Formula; Symmetry; Functional; Result
Nd3Te4; I-43d; r2SCAN+rVV10; "unscreened plasma energy of free electrons 2.43 eV; lowest plasmon 15.43 eV; sunlight absorbed by an opaque piece 66 %; daylight through a 10 nm film 45 %; mean interband ε2 from 800 to 2500 nm 5.6"
SrCaAgIn; F-43m; r2SCAN; "unscreened plasma energy of free electrons 4.84 eV; lowest plasmon 10.24 eV; plasmonic quality −ε1/ε2 at 633 nm 0.01; sunlight absorbed by an opaque piece 38 %; daylight through a 10 nm film 38 %; mean interband ε2 from 800 to 2500 nm 17"
Li13Si4; Pbam; r2SCAN; "unscreened plasma energy of free electrons 2.22 eV; least unscreened plasma energy over polarisations 1.32 eV; lowest plasmon 13.12 eV; sunlight absorbed by an opaque piece 60 %; daylight through a 10 nm film 32 %; width of hyperbolic range 0.38 eV"
YScZn6; P4/mmm; r2SCAN; "unscreened plasma energy of free electrons 5.56 eV; lowest plasmon 13.67 eV; sunlight absorbed by an opaque piece 44 %; daylight through a 10 nm film 19 %; width of hyperbolic range 0.00 eV; mean interband ε2 from 800 to 2500 nm 11"
Zn6Ga2Al; C2/m; r2SCAN; "unscreened plasma energy of free electrons 7.12 eV; least unscreened plasma energy over polarisations 6.78 eV; lowest plasmon 13.03 eV; plasmonic quality −ε1/ε2 at 633 nm 0.74; sunlight absorbed by an opaque piece 20 %; daylight through a 10 nm film 9 %"
Sc3RuCu2; Cmmm; r2SCAN; "unscreened plasma energy of free electrons 4.33 eV; least unscreened plasma energy over polarisations 4.22 eV; lowest plasmon 12.80 eV; sunlight absorbed by an opaque piece 41 %; daylight through a 10 nm film 36 %; width of hyperbolic range 0.00 eV"
MnCoNiSb; F-43m; r2SCAN; "unscreened plasma energy of free electrons 4.87 eV; lowest plasmon 19.04 eV; sunlight absorbed by an opaque piece 48 %; daylight through a 10 nm film 24 %; mean interband ε2 from 800 to 2500 nm 12"
Mg14HfBi; P-6m2; r2SCAN; "unscreened plasma energy of free electrons 3.75 eV; least unscreened plasma energy over polarisations 3.03 eV; lowest plasmon 11.52 eV; plasmonic quality −ε1/ε2 at 633 nm 0.84; sunlight absorbed by an opaque piece 24 %; daylight through a 10 nm film 17 %"
BaIrGe; P213; r2SCAN; "unscreened plasma energy of free electrons 2.87 eV; lowest plasmon 11.62 eV; sunlight absorbed by an opaque piece 54 %; daylight through a 10 nm film 27 %; mean interband ε2 from 800 to 2500 nm 15"
V3CAs; Cmcm; r2SCAN; "unscreened plasma energy of free electrons 3.48 eV; least unscreened plasma energy over polarisations 3.02 eV; plasmonic quality −ε1/ε2 at 633 nm 0.12; sunlight absorbed by an opaque piece 41 %; daylight through a 10 nm film 22 %; mean interband ε2 from 800 to 2500 nm 44"
BaMg2AuGe; I4mm; r2SCAN; "unscreened plasma energy of free electrons 4.12 eV; least unscreened plasma energy over polarisations 3.82 eV; sunlight absorbed by an opaque piece 47 %; daylight through a 10 nm film 22 %; width of hyperbolic range 0.00 eV; mean interband ε2 from 800 to 2500 nm 14"
LaScNi2As2; P-3m1; r2SCAN; "unscreened plasma energy of free electrons 2.57 eV; lowest plasmon 15.09 eV; sunlight absorbed by an opaque piece 53 %; daylight through a 10 nm film 26 %; width of hyperbolic range 0.00 eV; mean interband ε2 from 800 to 2500 nm 20"
BaAg3Zn; P63/mmc; r2SCAN; "unscreened plasma energy of free electrons 4.57 eV; least unscreened plasma energy over polarisations 4.47 eV; lowest plasmon 7.52 eV; plasmonic quality −ε1/ε2 at 633 nm 0.57; sunlight absorbed by an opaque piece 34 %; daylight through a 10 nm film 31 %"
Ti3Ga2Al; Cmmm; r2SCAN; "unscreened plasma energy of free electrons 4.87 eV; least unscreened plasma energy over polarisations 4.32 eV; lowest plasmon 16.36 eV; sunlight absorbed by an opaque piece 46 %; daylight through a 10 nm film 27 %; width of hyperbolic range 0.00 eV"
Y2RuIrIn; Imm2; r2SCAN; "unscreened plasma energy of free electrons 3.33 eV; least unscreened plasma energy over polarisations 3.19 eV; lowest plasmon 12.99 eV; sunlight absorbed by an opaque piece 46 %; daylight through a 10 nm film 27 %; width of hyperbolic range 0.00 eV"
Ba3Pd3Au2; Cmcm; r2SCAN; "unscreened plasma energy of free electrons 2.28 eV; least unscreened plasma energy over polarisations 1.75 eV; lowest plasmon 20.70 eV; sunlight absorbed by an opaque piece 54 %; daylight through a 10 nm film 37 %; width of hyperbolic range 0.00 eV"
Y2RhIr3; R-3m; r2SCAN; "unscreened plasma energy of free electrons 2.82 eV; lowest plasmon 14.31 eV; plasmonic quality −ε1/ε2 at 633 nm 0.26; sunlight absorbed by an opaque piece 34 %; daylight through a 10 nm film 14 %; width of hyperbolic range 0.00 eV"
TiTaNb14; Cmmm; r2SCAN; "unscreened plasma energy of free electrons 6.53 eV; least unscreened plasma energy over polarisations 5.68 eV; lowest plasmon 10.46 eV; plasmonic quality −ε1/ε2 at 633 nm 0.22; sunlight absorbed by an opaque piece 30 %; daylight through a 10 nm film 25 %"
PtAu; R-3m; r2SCAN; "unscreened plasma energy of free electrons 7.04 eV; least unscreened plasma energy over polarisations 6.45 eV; plasmonic quality −ε1/ε2 at 633 nm 0.52; sunlight absorbed by an opaque piece 29 %; daylight through a 10 nm film 23 %; width of hyperbolic range 0.00 eV"
BiSbP; P-1; r2SCAN+rVV10; "unscreened plasma energy of free electrons 2.87 eV; least unscreened plasma energy over polarisations 1.84 eV; lowest plasmon 15.85 eV; sunlight absorbed by an opaque piece 41 %; daylight through a 10 nm film 15 %; width of hyperbolic range 0.00 eV"
Ni3In; I4/mmm; r2SCAN; "unscreened plasma energy of free electrons 3.48 eV; lowest plasmon 13.20 eV; plasmonic quality −ε1/ε2 at 633 nm 0.66; sunlight absorbed by an opaque piece 35 %; daylight through a 10 nm film 31 %; mean interband ε2 from 800 to 2500 nm 51"
LaCuGaGe2; I-4m2; r2SCAN; "unscreened plasma energy of free electrons 5.04 eV; least unscreened plasma energy over polarisations 4.14 eV; lowest plasmon 14.21 eV; plasmonic quality −ε1/ε2 at 633 nm 0.07; sunlight absorbed by an opaque piece 40 %; daylight through a 10 nm film 21 %"
Mg3Ni2IrIn3; P-62m; r2SCAN; "unscreened plasma energy of free electrons 4.55 eV; least unscreened plasma energy over polarisations 4.31 eV; lowest plasmon 13.38 eV; plasmonic quality −ε1/ε2 at 633 nm 0.26; sunlight absorbed by an opaque piece 38 %; daylight through a 10 nm film 28 %"
MgRhSn2; Cmcm; r2SCAN; "unscreened plasma energy of free electrons 4.37 eV; least unscreened plasma energy over polarisations 3.66 eV; lowest plasmon 15.40 eV; sunlight absorbed by an opaque piece 44 %; daylight through a 10 nm film 21 %; width of hyperbolic range 0.00 eV"
infinite-layer NdNiO2; -; r2SCAN+U; "unscreened plasma energy of free electrons 1.99 eV; least unscreened plasma energy over polarisations 1.27 eV; lowest plasmon 12.32 eV; sunlight absorbed by an opaque piece 77 %; daylight through a 10 nm film 76 %; width of hyperbolic range 0.00 eV"
Sc2Mg3Pt4; C2/m; r2SCAN; "unscreened plasma energy of free electrons 4.16 eV; least unscreened plasma energy over polarisations 3.18 eV; lowest plasmon 12.23 eV; plasmonic quality −ε1/ε2 at 633 nm 0.73; sunlight absorbed by an opaque piece 35 %; daylight through a 10 nm film 35 %"
Sr2Ga5Ge; Cmcm; r2SCAN; "unscreened plasma energy of free electrons 2.87 eV; least unscreened plasma energy over polarisations 2.54 eV; lowest plasmon 12.88 eV; sunlight absorbed by an opaque piece 43 %; daylight through a 10 nm film 17 %; width of hyperbolic range 0.00 eV"
NiRh3B2; C2/m; r2SCAN; "unscreened plasma energy of free electrons 4.48 eV; least unscreened plasma energy over polarisations 4.05 eV; lowest plasmon 22.85 eV; plasmonic quality −ε1/ε2 at 633 nm 0.39; sunlight absorbed by an opaque piece 36 %; daylight through a 10 nm film 28 %"
Y4NiTe2Se; P2/m; r2SCAN+rVV10; "unscreened plasma energy of free electrons 2.36 eV; least unscreened plasma energy over polarisations 1.98 eV; lowest plasmon 15.43 eV; sunlight absorbed by an opaque piece 61 %; daylight through a 10 nm film 51 %; width of hyperbolic range 0.00 eV"
Zr3Ni2PtAl3; P-62m; r2SCAN; "unscreened plasma energy of free electrons 3.20 eV; least unscreened plasma energy over polarisations 2.45 eV; lowest plasmon 16.23 eV; sunlight absorbed by an opaque piece 43 %; daylight through a 10 nm film 21 %; width of hyperbolic range 0.00 eV"
BaAu4Sn4; C2/m; r2SCAN; "unscreened plasma energy of free electrons 4.30 eV; least unscreened plasma energy over polarisations 3.33 eV; lowest plasmon 10.91 eV; plasmonic quality −ε1/ε2 at 633 nm 0.49; sunlight absorbed by an opaque piece 35 %; daylight through a 10 nm film 27 %"
Y3PtIn3Ge2; P-62m; r2SCAN; "unscreened plasma energy of free electrons 3.37 eV; least unscreened plasma energy over polarisations 3.04 eV; lowest plasmon 13.76 eV; sunlight absorbed by an opaque piece 48 %; daylight through a 10 nm film 19 %; width of hyperbolic range 0.00 eV"